DFT results

Compound	Space group	System	Theory	Remark	Result
polar orthorhombic Hf0.5Zr0.5O2 (space group 29) with cation-site Lu at 6.25% and compensating O vacancies on 1.56% of the O sublattice	-	(111)-oriented film at 0% biaxial strain, single Hf15Zr15Lu2O63 special quasirandom structure	r2SCAN+rVV10	-	mean Born dynamical charge of Lu 3.86 e; mean Born dynamical charge of Hf 5.21 e; mean Born dynamical charge of Zr 5.30 e; mean Born dynamical charge of O -2.63 e
hydroxylated α-cristobalite SiO2(101) (single silanols, 4.9 OH/nm²)	-	band of the bend of CH bonded to two C and Hf (the 4th highest in wavenumber of 5 such; 2 modes per cell) at the reacting site before the step O-Hf(C5H5)(NMe2)2* → O-HfH(C5H5)(NMe2)* + MeN=CH2 (earlier: HfCp(NMe2)3 binds at O-H and loses NMe2 as HNMe2), cell area 1.6 nm²	PBEsol	not checked against measurements; rough, from few k-points	IR intensity per cell summed over both in-plane directions 5.2 km/mol
InGaZnO4 (amorphous, low density, 4.75 g/cm³)	-	O atom (bonded to 1 In, 1 Ga and 1 Zn at 1.83 to 2.15 Å), pristine structure from quench run 3	LAK on r2SCAN geometries	such values missed their lab check; a learned potential made the glass	¹⁷O NMR quadrupolar coupling parameter C_Q 3.81 MHz
aqueous cleavage of the Si-Si bond of SiF-Si under the dimer of a nine-atom cage cut from Si(100) and capped with H (a cluster model of silicon) by F⁻	-	3 extra explicit H2O, [etchant] = 1 M, associative pathway	LC-ωPBE-D3(BJ)/SMD//B3LYP-D4	this method missed its lab check; in ωB97M-V/SMD it lies below a neighboring minimum, so is no barrier from that side	Gibbs energy of activation Δ‡G for TS1 measured from the isolated reactants (formation of the Si-F bond, 25 °C) 34.2 kJ mol⁻¹
Si(100)-(2×1):H, one H per surface dimer atom	-	reaction Si-H* + HfI4 → Si-HfI3* + HI (ligand exchange on a hydrogen-ended surface), 1.18 nm² surface cell	rev-vdW-DF2//r2SCAN+rVV10	not checked against measurements	E_ads of the unreacted molecule (negative = bound) -0.47 eV; ΔE_rxn from the separated reactants to the separated products 1.17 eV; energy of the adsorbed products relative to the separated reactants, before desorption 0.88 eV; product desorption energy 0.30 eV
ZnO	-	Li replacing Zn paired with Sn replacing Zn, charge state +1	r2SCAN	such values missed their lab check, which had only other elements	initial-state chemical shift of the Zn 2p binding energy with respect to the defect-free host, averaged over 2 atoms located 2.9 Å from the center of the defect 0.67 eV; initial-state Zn 2p core-level binding energy shift relative to the pristine crystal for an atom 3.5 Å from the defect center 0.13 eV; zinc 2p initial-state chemical shift in binding energy, referenced to the perfect lattice and averaged over the 2 atoms in the lower-valued of 2 distinct sets lying 4.1 Å from the centre of the defect 0.07 eV; initial-state Zn 2p core-level binding energy shift relative to the pristine crystal for an atom 4.1 Å from the defect center (higher value of 2 inequivalent site types at that distance) 1.24 eV; initial-state chemical shift of the Zn 2p binding energy with respect to the defect-free host, averaged over 2 atoms located 4.4 Å from the center of the defect 0.11 eV
gas-phase DEA channel BF(NH2) + e⁻ → BF + NH2⁻	-	-	ωB97M-V//ωB97X-D3(BJ)	not checked against measurements	thermochemical threshold at 0 K 2.60 eV
a-HfO2 (6.7 OH/nm²)	-	reaction O-H* + HfI4 → O-HfI3* + HI at a full inhibitor layer of (dimethylamino)trimethylsilane (bound by SiMe3(NMe2) + H* → SiC3H9* + C2H7N; 2.5 per nm²), less one molecule per cell,, 1.19 nm² supercell, gas pressure 10 Pa	transition-state theory on HSE06-D3(BJ)//r2SCAN+rVV10	not checked against measurements; one patch of a glass that a learned potential made; the rate leaves out the wait in a deeper state, so may be far too fast; with estimated vibrations	Arrhenius activation energy of the gaseous product's desorption step, 250 °C 0.62 eV; common logarithm of k_des in s⁻¹ for the volatile product at 250 °C 9.6
fluorinated anatase TiO2(101) with an F coverage of 10.3 nm⁻²	-	reaction Ti* + F* + CH4(g) → Ti(CH3)* + HF(g) at a top Ti atom (originally bonded to 4 O and 2 F), 1.16 nm² surface cell	RPBE//r2SCAN+rVV10	not checked against measurements; a state may be metastable	reaction energy of the ligand's uptake 2.10 eV
otherwise H-passivated Si(110) surface	-	reaction Ge2H5* → GeH* + GeH4(g) (elimination from an adsorbed fragment; the group's GeH3 leaves with one of its own H atoms) at two bonded surface atoms (Ge-Ge2H5 and Ge-H), 1.25 nm² surface cell	HSE06-D3(BJ)//r2SCAN+rVV10	not checked against measurements; the products lie above the transition state; the saddle covers only part of the step	forward activation energy 1.45 eV; overall activation energy, largest rise from any state to a later one, with desorption included 1.64 eV
subsurface interstitial H under the Si-terminated MnP-type RhSi(011) surface	-	axes b < a < c, 1.3 H atoms/nm², most stable site up to 2.15 Å deep	r2SCAN+rVV10 on rescaled rev-vdW-DF2 geometries	the same calculation in rev-vdW-DF2 missed its lab check on pure metals	E_abs(H) vs. ½ H2(g) (exothermic if < 0) 0.56 eV; ΔE relative to on-surface H 0.89 eV
Ge–Ge bond scission by NH2O⁻ in water for the germanium model cluster Ge(GeH3)(OH)2–GeH3	-	3 extra explicit H2O, [etchant] = 1 M, associative pathway	LC-ωPBE-D3(BJ)/SMD//B3LYP-D4	this method missed its lab check; the change with temperature is unreliable; ωB97M-V's barriers for Ge and SiGe are far above those from measured etch rates	lg(k/s⁻¹) per bond from Eyring theory at 80 °C and c(etchant) = 1 mol/L -0.4
added Ba atom in a-InGaZnO4	-	net charge +2, mean of the cells	DD-PBE0 on r2SCAN geometries	not checked against measurements; a learned potential made the glass; a lower path may be missing	migration barrier over 10 Å from the lowest-energy site 4.26 eV
dissociative electron capture by gaseous C2F4 to give C2F3 + F⁻	-	parent molecule: tetrafluoroethylene	r2SCAN-D4//ωB97X-D3(BJ)	not checked against measurements	thermochemical threshold at 0 K 2.02 eV
freestanding (001)-oriented monoclinic HfO2 (P21/c) thin film with a thickness of 6 cation layers	-	2×1 cell, bare, doped with 1 La for Hf and 1 interstitial H per 53 Å² cell, dopants in the second cation layer	LDA on r2SCAN+rVV10 geometries	the same calculation in r2SCAN+rVV10 missed its lab check; includes a lasting rearrangement of the host; includes a move of the H to the surface	E_seg vs. slab center (negative favors segregation) -0.768 eV per La
ζ′-Au5Sn	-	r2SCAN-relaxed structure	PBEsol + Boltzmann transport with a constant relaxation time	the same calculation in r2SCAN missed its lab check on Hall coefficients for a constant mean free path; the mean Hall coefficient's sign depends on the scattering that is assumed	ordinary low-field Hall coefficient RH for B ∥ a at 295 K (negative for electrons) -0.263 ×10⁻¹⁰ m³/C; low-field ordinary Hall coefficient RH at 295 K for B ∥ c 0.698 ×10⁻¹⁰ m³/C; directionally averaged low-field Hall coefficient R0 at T = 295 K 0.057 ×10⁻¹⁰ m³/C
C_Se in free-standing monolayer GaSe	-	-	r2SCAN+rVV10	-	stable charge state at midgap Fermi level -1 e
(2 0 1) NiAl surface	Pm-3m, cubic	unreconstructed, vicinal to Al-terminated (100), most stable step-edge termination (PBEsol, mid-range chemical potentials), lowest-coordinated atom 8-fold Al, deficit of 0.5 Al atoms per period relative to bulk plus terraces	RPBE on rescaled PBEsol geometries	not checked against measurements	surface energy per unit area (chemical potentials midway between the pure elements' limits) 1.66 J/m²
reaction Rh(cod)(Cp)* → Rh(cyclo[CH2CH2CHCHCH2CHCHCH])(Cp)* + H* on Rh(111) precovered with 10.2 H per nm²	-	1.57 nm² cell, cod: 1,5-cyclooctadiene	rev-vdW-DF2	-	length of the breaking C-H bond in the transition state 1.57 Å; ν‡ (magnitude of the imaginary frequency, fixed slab) 856 cm^-1; net atomic Bader charges summed over the adsorbate in the transition state 0.18 e; ZPE correction to the forward barrier -0.13 eV
interstitial hydrogen in amorphous gallium zinc oxide (Ga:Zn = 1:5)	-	charge state -1, H bonded to two Zn atoms (1.69 and 2.02 Å), closest O 2.61 Å away from H	r2SCAN	a learned potential made the glass; this method's wavenumbers just missed their lab check	harmonic ν_max of H 1313 cm^-1; Bader charge on H -0.48 e
dissociative electron capture by gaseous SiH3OO to give SiH3O + O⁻	-	parent molecule: silylperoxyl radical	B2GP-PLYP-D3(BJ)//ωB97X-D3(BJ)	not checked against measurements	thermochemical threshold at 0 K 1.15 eV
La-doped wurtzite AlN with La on 8.33% of cation sites	-	(0001) film, in-plane biaxial strain -2%, a single quasi-random Al44La4N48 configuration, best (lowest) unconstrained path found for reversing P in 48 f.u.	LDA	not checked against measurements	ferroelectric switching barrier 55.7 meV per formula unit
gas-phase oxidative addition Ru(chd)(CO)2 + HCl → RuH(chd)Cl(CO)2	-	chd: 1,3-cyclohexadiene	ωB97M-V//ωB97X-D3(BJ)	-	Eckart tunnelling correction κ for the highest-energy TS at 100 °C 1; Eckart tunnelling correction κ for the highest-energy TS at 200 °C 1; Eckart tunnelling correction κ for the highest-energy TS at 300 °C 1; Eckart tunnelling correction κ for the highest-energy TS at 400 °C 1
adlayer of atomic Sc on Sc/Si-terminated ScSi(010) (axes c < a < b)	-	surface cell area 1.16 nm²	rev-vdW-DF2	not checked against measurements; the program warned about an electronic state	average formation energy per adsorbed species at 10.3 per square nanometre, referred to solid scandium 0.23 eV